[rev-vdW-DF2] the reaction SiCl3I* → SiCl2I* + Cl* on Si-terminated IrSi(011) (axes b < a < c) (remark: this method missed its lab check; further bonds break past the saddle): activation barrier from the adsorbed reactant = 0.59 eV, energy of the transition state relative to the gas-phase reactant = -0.04 eV
[DD-PBE0 on r2SCAN geometries] Zn atom inserted into amorphous SiO2, q = +2, midgap Fermi level, mean over the most stable site in each supercell (remark: not checked against measurements; a learned potential made the glass): solution energy (against a free Zn atom) = 0.15 eV
[transition-state theory on r2SCAN+rVV10] bare Ru(0001) slab, reaction [C5H6O2]H* + HfCpCl3 → [C5H6O2]Hf(C5H5)Cl2* + HCl (HfCpCl3 = trichloro(cyclopentadienyl)hafnium) at a full inhibitor layer of acetylacetone (enol) (bound by Hacac → C5H7O2* + ½ H2; 2.5 per nm²), 1.57 nm² surface unit cell, gas-phase pressure of 10 Pa (remark: not checked against measurements; from a constrained structure, not a true saddle; the products lie above the transition state; with estimated vibrations): log10 of the net rate per site in s⁻¹, ignoring competing reactions (150 °C) = -2.3, log10 of the net rate per site in s⁻¹, ignoring competing reactions (250 °C) = -1.7, log10 of the net rate per site in s⁻¹, ignoring competing reactions (350 °C) = -1.4
[HSE06-D3(BJ)//r2SCAN+rVV10] Si(111), with one H on each top Si atom, etch step (*Si)SiF3 + HF(g) + H2O(g) → *SiH + H2O(g) + SiF4(g) (HF breaking the last Si-Si back bond, with H2O as the proton's relay), 1.15 nm² cell (remark: its k-points omit Γ, so the gap may be too wide): lowest unoccupied level of the slab (after the step, with any gaseous product gone, relative to vacuum) = -3.42 eV
[LAK on r2SCAN geometries] amorphous oxide with a metal composition of In:Ga:Zn = 2:1:1, O atom (bonded to 2 In and 1 Zn at 1.91 to 2.09 Å), no defects, quench #7 (remark: such values missed their lab check; a learned potential made the glass): quadrupole coupling C_Q of ¹⁷O = 4.02 MHz
[rev-vdW-DF2//r2SCAN+rVV10] (0001) surface of LaF3, ligand transfer F* + Al(CH3)3 → CH3* + AlF(CH3)2, which hands CH3 to a top La atom (originally bonded to 9 F), A = 1.33 nm² per surface cell (remark: not checked against measurements; the ligand ends on another atom): reaction energy (from the separated reactants to the separated products) = 0.86 eV, desorption energy of the gaseous product = 0.93 eV
[DFT (PBEsol)] rutile TiO2, (111) film strained 50% of the way to the lattice of IrO2, space group C2/m, the ideal rutile cell's axes a ≤ b (remark: the same calculation in PBEsol on the r2SCAN+rVV10 structure missed its lab check): optical permittivity along a = 7.21, optical permittivity along b = 7.21, optical permittivity along c = 8.65
[rev-vdW-DF2//r2SCAN+rVV10] HF/AlN(10-10) (4.3 molecules nm⁻² adsorbed on the clean surface), A = 0.93 nm² per surface cell: shift of the vacuum level from the unmodified surface (against the potential deep in the slab) = 1.47 eV
[transition-state theory on optB88-vdW//r2SCAN+rVV10] amorphous TiO2 with 4.1 OH per nm², reaction C6H11O* + H2 → C6H12O + H* at a full inhibitor layer of 3-hexyne (bound by hexyne + H* → C6H11*; 2.7 per nm²), 1.46 nm² cell, gas at 10 Pa (remark: r2SCAN+rVV10 missed its lab check on layers' densities and losses; one patch of a glass that a learned potential made; the loss may only thin the layer): log10 of the net rate per site in s⁻¹, ignoring competing reactions (150 °C) = -21.3, log10 of the net rate per site in s⁻¹, ignoring competing reactions (250 °C) = -15.8, log10 of the net rate per site in s⁻¹, ignoring competing reactions (350 °C) = -12.1, log10 of the net rate per site in s⁻¹, ignoring competing reactions (450 °C) = -9.5
[harmonic transition-state theory on RPBE//rev-vdW-DF2] the reaction Ru(Me-amd)* + H* → Ru* + HMe-amd* on Al-terminated RuAl(100), HMe-amd: N,N'-dimethylacetamidine, Me-amd: N,N'-dimethylacetamidinate (remark: the saddle is only one stage's, and another may be higher; a lower path, on which other bonds change too, may exist; DFT didn't follow the whole path): log10 of the forward rate constant in s⁻¹ (200 °C, per site at unit coverages) = -2.2, log10 of the forward rate constant in s⁻¹ (300 °C, per site at unit coverages) = 0.3, log10 of the forward rate constant in s⁻¹ (400 °C, per site at unit coverages) = 2.2, log10 of the backward rate constant in s⁻¹ (300 °C, per site at unit coverages) = 1.3
[rev-vdW-DF2] CH3CH(CH2)CH3 ligand loss from Al(CH3CH(CH2)CH3)(Me-amd)* to give Al(Me-amd)* and CH3CH(CH2)CH3* on the Al/Ni termination of NiAl(110), Me-amd: N,N'-dimethylacetamidinate: Al-C distance in the transition state (breaking bond) = 3.06 Å, magnitude of the transition state's imaginary frequency (rigid slab) = 62 cm-1, net Bader charge on the adsorbate in the transition state = 0.18 e, zero-point correction to the forward barrier = -0.06 eV
[B3LYP-D4/C-PCM] aqueous Si–N bond hydrolysis in the silicon nitride model cluster Si(OH)3-N(SiH3)2 with assistance from H2PO4⁻, associative pathway, 3 additional explicit waters, etchant concentration 1 mol/L (remark: this method missed its lab check; ωB97M-V's Si-N barriers are far below those from measured etch rates): Gibbs energy rise at 25 °C (between the two points that set ωB97M-V's barrier) = 77.0 kJ/mol